First-principles data

| compound | space group | theory | result |
|---|---|---|---|
| Cs2P2Se6 | Immm | r²SCAN+rVV10 | average Bader charge of Cs 0.80 e; average Bader charge of P 0.53 e; average Bader charge of Se -0.44 e |
| LiSr2PaS5 | Cmc21 | r²SCAN+rVV10 | average Bader charge of Li 0.88 e; average Bader charge of Sr 1.54 e; average Bader charge of Pa 2.31 e; average Bader charge of S -1.26 e |
| Sr2ScWO6 | R-3 | r²SCAN+U | average Bader charge of Sr 1.63 e; average Bader charge of Sc 2.09 e; average Bader charge of W 2.86 e; average Bader charge of O -1.37 e |
| normal spinel magnesium indium sulfide | - | r2SCAN | average Bader charge of Mg 1.68 e; average Bader charge of In 1.48 e; average Bader charge of S -1.16 e |
| Nb5Rh4Pt | P4/mmm | r2SCAN | average Bader charge of Nb 1.05 e; average Bader charge of Rh -1.03 e; average Bader charge of Pt -1.12 e |
| RbNdO2 | R-3m | r2SCAN | average Bader charge of Rb 0.80 e; average Bader charge of Nd 2.11 e; average Bader charge of O -1.46 e |
| BaPaPN4 | P21/m | r2SCAN | average Bader charge of Ba 1.54 e; average Bader charge of Pa 2.65 e; average Bader charge of P 3.48 e; average Bader charge of N -1.92 e |
| RbPu2F8 | C2/m | r²SCAN+U | average Bader charge of Rb 0.93 e; average Bader charge of Pu 2.62 e; average Bader charge of F -0.77 e |
| K2YGaI6 | R3 | r²SCAN+rVV10 | average Bader charge of K 0.85 e; average Bader charge of Y 1.98 e; average Bader charge of Ga 0.59 e; average Bader charge of I -0.71 e |
| VRuB2 | Pmc21 | r2SCAN | average Bader charge of V 1.28 e; average Bader charge of Ru -0.10 e; average Bader charge of B -0.59 e |
| BaMg4Ge2Si | P4/mmm | r2SCAN | average Bader charge of Ba 1.21 e; average Bader charge of Mg 1.52 e; average Bader charge of Ge -2.10 e; average Bader charge of Si -3.08 e |
| Ag2AuBi | P4/mmm | r2SCAN | average Bader charge of Ag 0.06 e; average Bader charge of Au -0.48 e; average Bader charge of Bi 0.35 e |